DFT results

compound & space group & expt. & method & remark & formation energy [eV/atom] \\
\hline
Sr2MnTaO6 & Fm-3m & - & WC & doubtful: it includes the strain energy of another functional's geometry & -2.91 \\
Cs2CdSe2 & Ibam & - & MS0 & doubtful: it includes the strain energy of another functional's geometry & -1.11 \\
tetragonal PbZnS$_2$ & I$\bar{4}$2d, tetragonal & - & optPBE-vdW & - & -0.67 \\
monoclinic Nb$_2$V$_2$B$_3$ & C2/m, monoclinic & - & DFT (r2SCAN) & - & -0.44 \\
orthorhombic In$_2$B$_2$As$_3$Sb & Fmm2, orthorhombic & - & BEEF-vdW & doubtful: it includes the strain energy of another functional's geometry & 0.29 \\
Pb2CdSnTe4 & I4/mmm & - & PET-MAD-S 1.6 (machine-learned potential) & - & -0.42 \\
1T-SnSe$_2$ & - & formation enthalpy -124.7 kJ/mol (298 K) & MACE-MPA-0 (machine-learned potential) & doubtful: it includes the strain energy of another functional's geometry & -0.35 \\
orthorhombic Ir$_3$Pd$_5$ & Cmmm, orthorhombic & - & TPSS & doubtful: it includes the strain energy of another functional's geometry & 0.14 \\
monoclinic MnFe$_3$PtNi$_3$ & Cm, monoclinic & - & MACE-MPA-0 (machine-learned potential) & not the ground state & -0.04 \\
orthorhombic CuZnO$_2$ & Pmmn, orthorhombic & - & DFT (PBEsol) & - & -0.89 \\
monoclinic TaNbSe$_5$ & C2/m, monoclinic & - & DFT (r2SCAN) & - & -0.50 \\
CaAgSn2 & P4/nmm & - & SOGGA & - & -0.41 \\
rhombohedral Zn$_3$S$_2$Se & R3m, rhombohedral & - & MACE-MPA-0 (machine-learned potential) & - & -0.77 \\
rhombohedral Mg$_2$LuBiO$_6$ & R3, rhombohedral & - & DFT (r2SCAN) & - & -2.53 \\
monoclinic CuHg$_2$ScSe$_4$ & Cm, monoclinic & - & DFT (r2SCAN) & - & -0.67 \\
monoclinic Bi$_4$SnSe$_4$ & C2/m, monoclinic & - & PET-OMat-S (machine-learned potential) & - & -0.18 \\
rhombohedral Ti$_2$NiAl$_3$ & R$\bar{3}$m, rhombohedral & - & hybrid DFT (HSE06) & - & -0.50 \\
triclinic Sr$_2$MgMoO$_6$ & - & - & MS-PBEl & doubtful: it includes the strain energy of another functional's geometry & -2.59 \\
Ca7In3O2 & Cmmm & - & MACE-MPA-0 (machine-learned potential) & - & -1.30 \\
orthorhombic Sc$_2$TaN$_3$O & Immm, orthorhombic & - & RPA@r²SCAN & - & -1.57 \\
orthorhombic Sc$_3$GaAlSb$_5$ & Imm2, orthorhombic & - & DFT (r2SCAN) & - & -0.42 \\
monoclinic Rb$_2$Ag$_2$HfTe$_4$ & C2/m, monoclinic & - & SCAN & doubtful: it includes the strain energy of another functional's geometry & -0.79 \\
orthorhombic TaWIrNi$_5$ & Amm2, orthorhombic & - & r²SCAN+rVV10 & - & -0.24 \\
monoclinic GePS & C2/m, monoclinic & - & r²SCAN+rVV10 & - & 0.03 \\
monoclinic ordered Sc$_{0.2}$In$_{0.4}$Al$_{0.2}$Ga$_{0.2}$N & Cm, monoclinic & - & DFT (PBEsol) & - & -0.70 \\
orthorhombic TiTaIrCo$_5$ & Pmm2, orthorhombic & - & hybrid DFT (HSE06) & - & 0.03 \\
monoclinic WCr$_{10}$ & C2/m, monoclinic & - & hybrid DFT (HSE06) & doubtful: the reference from which the result counts may be unsound & 0.97 \\
orthorhombic Pt$_4$Ni$_2$Pd$_3$ & Immm, orthorhombic & - & MACE-MPA-0 (machine-learned potential) & - & -0.03 \\
orthorhombic Mg$_4$PtRh & Cmmm, orthorhombic & - & hybrid DFT (HSE06) & doubtful: it includes the strain energy of another functional's geometry & -0.64 \\
tetragonal Cs$_2$AgCuBr$_6$ & I4/mmm, tetragonal & - & WC & doubtful: it includes the strain energy of another functional's geometry & -1.06 \\
rhombohedral Cu$_4$Co$_3$IrTe$_8$ & R$\bar{3}$m, rhombohedral & - & SevenNet-l3i5 (machine-learned potential) & - & 0.04 \\
RbSnTe2 & I4/mcm & - & hybrid DFT (HSE06) & doubtful: it includes the strain energy of another functional's geometry & -0.60 \\